Simulation summary

1. orthorhombic calcium scandate (CaSc₂O₄) [#62], (1 0 0) slab, terminated by Ca over O, from the bulk band edges: r2SCAN meta-GGA CBM depth below vacuum 0.76 eV
2. monoclinic GdY₁₅O₂₄ [#5], (2 1 1̄) slab, terminated by 3 O over 3 O, 3 O, 3 O and GdY₅, from the bulk band edges: r2SCAN meta-GGA CBM depth below vacuum 1.55 eV
3. monoclinic CaMg₅Se₆ [#12], (1 0 1̄) slab, terminated by Se over CaMg₅Se₄, from the bulk band edges: HSE06 hybrid DFT CBM depth below vacuum 2.42 eV
4. monoclinic Sc₂V₄O₉ [#13], (0 1 0) slab, terminated by 3 O over 4 O, from the bulk band edges: r²SCAN+U CBM depth below vacuum 4.21 eV
5. monoclinic WP₃O₉ [#9], (1 0 1̄) slab, terminated by P over O, from the bulk band edges: r²SCAN+U CBM depth below vacuum 1.73 eV
6. KBiP2S6 [P21], (10-1) surface, ending in S over 2 S, from the bulk band edges: HSE06 hybrid DFT CBM depth below vacuum 3.46 eV
7. monoclinic Cu₂CdSiTe₂S₂ [#5], (1 1 0) slab, terminated by a half layer of Cd over Te, from the bulk band edges: HSE06 hybrid DFT CBM depth below vacuum 3.46 eV
8. double perovskite NaPr₂IrO₆, (0 0 1) slab, terminated by 0.5 O (out of 2 O) over PrO, PrO, 2 O, NaIr, 2 O, PrO, PrO, 2 O and NaIr, from the bulk band edges: r2SCAN meta-GGA (remark: 4f levels left out) CBM depth below vacuum 4.33 eV
9. tetragonal CdBeTe₂ [#122], (1 1 0) slab, terminated by Te over CdBe, from the bulk band edges: HSE06 hybrid DFT CBM depth below vacuum 2.96 eV
10. orthorhombic LaNiB₃O₇ [#67], (1 1 0) slab, terminated by a half layer of BO over O, from the bulk band edges: r²SCAN+U CBM depth below vacuum 3.47 eV
11. tetragonal aluminum arsenate (AlAsO₄) [#82], (1 1 2) slab, terminated by a half layer of O over 2 O and AlAs, from the bulk band edges: HSE06 hybrid DFT CBM depth below vacuum 4.30 eV
12. SrCaTe2 [R-3m], (10-17) surface, ending in half a plane of Sr over Te, from the bulk band edges: HSE06 hybrid DFT CBM depth below vacuum 2.17 eV
13. Ca2Zr7O16 [R-3], (0001) surface, ending in 3 O over 3 Zr, from the bulk band edges: HSE06 hybrid DFT CBM depth below vacuum 1.73 eV
14. T-yttrium tantalate, (1 0 1) slab, terminated by O over Y, from the bulk band edges: HSE06 hybrid DFT CBM depth below vacuum 0.37 eV
15. tetragonal Ag₂GaBS₄ [#82], (1 0 1) slab, terminated by S over B, from the bulk band edges: r2SCAN meta-GGA CBM depth below vacuum 4.02 eV
16. hexagonal K₃Mo₂Br₉ [#176], (0001) slab, terminated by K over 3 Br, from the bulk band edges: r²SCAN+U+rVV10 CBM depth below vacuum 3.39 eV
17. hexagonal AuAlS₂ [#194], (101̄0) slab, terminated by AuS₂ over 2 Al, from the bulk band edges: HSE06 hybrid DFT CBM depth below vacuum 4.41 eV
18. monoclinic ordered AgBSe₁.₅S₀.₅ [#5], (0 0 1) slab, terminated by a half layer of S over B, from the bulk band edges: HSE06 hybrid DFT CBM depth below vacuum 3.64 eV
19. orthorhombic La₃NbO₇ [#63], (1 1 0) slab, terminated by a half layer of O over O, from the bulk band edges: HSE06 hybrid DFT CBM depth below vacuum 2.01 eV
20. MgZn3Se4 [P-43m], (100) surface, ending in half a plane of Zn over 2 Se, from the bulk band edges: r2SCAN meta-GGA CBM depth below vacuum 3.75 eV
21. rhombohedral Sr₃LaRhO₆ [#167], (112̄0) slab, terminated by 2 Sr over 2 O, from the bulk band edges: HSE06 hybrid DFT CBM depth below vacuum -0.05 eV
22. trigonal InSiS₃ [#162], (101̄3) slab, terminated by S over S, a half layer of Si, S, In, S and S, from the bulk band edges: r²SCAN+rVV10 CBM depth below vacuum 4.71 eV
23. Ba3Zn6Si4TeO20 [C2/m], (010) surface, ending in Si2O4 over Zn2O2, from the bulk band edges: r2SCAN meta-GGA CBM depth below vacuum 3.40 eV
24. rhombohedral TlGdTe₂ [#166], (0001) slab, terminated by a half layer of Tl over Te, from the bulk band edges: r²SCAN+rVV10 CBM depth below vacuum 2.70 eV
25. triclinic C₁₆H₁₅CdClN₂O₂S [#2], (0 1 0) slab, terminated by H over H (out of CH), C (out of CH), H, 3 H, H and 3 C, from the bulk band edges: r²SCAN+rVV10 CBM depth below vacuum 3.02 eV
26. wurtzite gallium arsenide, (101̄0) slab, terminated by GaAs over GaAs, from the bulk band edges: HSE06 hybrid DFT CBM depth below vacuum 3.85 eV; vs expt.: GaAs (F-43m): electron affinity 4.07 eV (p-type)
27. orthorhombic NaIO₂F₂ [#63], (1 1 1) slab, terminated by a half layer of NaF₂ over O, from the bulk band edges: r2SCAN meta-GGA CBM depth below vacuum 2.56 eV
28. bridgmanite (MgSiO3) [Pnma], (120) surface, ending in O over O and MgO, from the bulk band edges: r2SCAN meta-GGA CBM depth below vacuum 0.50 eV
29. Ag3InAl2Se6 [I-4], (105) surface, ending in AlSe over Se, from the bulk band edges: HSE06 hybrid DFT CBM depth below vacuum 4.50 eV
30. Ca3In2As4 [Pnnm], (010) surface, ending in Ca over As, from the bulk band edges: HSE06 hybrid DFT CBM depth below vacuum 2.37 eV
31. orthorhombic ordered Ba₀.₅Sr₀.₅CuO₂ [#38], (0 0 1) slab, terminated by O over Ba, from the bulk band edges: r2SCAN meta-GGA CBM depth below vacuum 1.31 eV
32. KH2PO4 [Fdd2], (110) surface, ending in H over HO2, from the bulk band edges: HSE06 hybrid DFT CBM depth below vacuum 0.55 eV